Computed values

Compound  Space group  System  Functional  Remark  Result
hexagonal Zr3Zn  #194  -  SG4  doubtful: the average over energy may be far from the value at the Fermi level itself, and can even change the other way  density of states within about 0.2 eV of the Fermi energy 1.193 states/eV per atom
trigonal In3P2As  #164  uniaxially strained by +0.5% along [0001]  r2SCAN+D3(BJ)  -  density of states within about 0.2 eV of the Fermi energy 0.450 states/eV per atom
rhombohedral CuGeAsTe  #160  -  rVV10  -  density of states within about 0.2 eV of the Fermi energy 0.298 states/eV per atom; average electron speed at the Fermi level 4.513 10⁵ m/s
tetragonal SnNi2Pd  #123  -  r2SCAN+rVV10  doubtful: the average over energy may be far from the value at the Fermi level itself, and can even change the other way  density of states within about 0.2 eV of the Fermi energy 0.572 states/eV per atom
trigonal silver indium sulfide (AgInS2)  #156  -  r2SCAN+SOC  -  density of states within about 0.2 eV of the Fermi energy 0.139 states/eV per atom
Mg2Pt  C2/c  -  PBEsol  -  density of states within about 0.2 eV of the Fermi energy 0.295 states/eV per atom; ħω_p (directional average) 5.344 eV; direction-averaged ρλ 14.29 10⁻¹⁶ Ω m²
trigonal Ag2Cu3Ni  #164  uniaxially strained by +1% along [0001]  PBEsol  -  density of states within about 0.2 eV of the Fermi energy 0.469 states/eV per atom; E(ε) − E(0) 0.861 meV/atom; σ_uniaxial (tensile > 0) 1.772 GPa
hexagonal Al2Pt3Sr  #191  -  HISS  -  density of states within about 0.2 eV of the Fermi energy 0.238 states/eV per atom
orthorhombic SnGe5Si2  #35  +1.5% equibiaxial strain in (001)  PBEsol  -  density of states within about 0.2 eV of the Fermi energy 0.037 states/eV per atom; E(ε) − E(0) 3.900 meV/atom; direction-averaged in-plane stress σip (positive for tension) 1.737 GPa
tetragonal Al4GaN2Sb3  #119  -  LDA  -  density of states within about 0.2 eV of the Fermi energy 0.386 states/eV per atom
TiCoGe  P-62m  -  r2SCAN  -  density of states within about 0.2 eV of the Fermi energy 0.593 states/eV per atom; spin polarization ratio near the Fermi energy 11.33 %; maximum site-projected spin moment 0.670 μ_B
orthorhombic Cu3La4Ge  #25  +0.8% equibiaxial strain in (001)  PBEsol  -  density of states within about 0.2 eV of the Fermi energy 1.123 states/eV per atom; E(ε) − E(0) 0.458 meV/atom; direction-averaged in-plane stress σip (positive for tension) 0.261 GPa
cubic ZnNi2Ge  #225  -  rSCAN  -  density of states within about 0.2 eV of the Fermi energy 0.442 states/eV per atom; average electron speed at the Fermi level 6.881 10⁵ m/s
tetragonal Ga4Rh3Ru  #123  -  AM05  -  density of states within about 0.2 eV of the Fermi energy 0.265 states/eV per atom
LaIrGe  P-6m2  -  HSE06  -  density of states within about 0.2 eV of the Fermi energy 0.840 states/eV per atom; average electron speed at the Fermi level 3.893 10⁵ m/s
hexagonal WVGe  #189  -  PBEsol  -  density of states within about 0.2 eV of the Fermi energy 0.614 states/eV per atom; Voigt–Reuss–Hill shear modulus 78.27 GPa; E_VRH 210.6 GPa; c11 343.4 GPa; c12 206.2 GPa; c13 167.4 GPa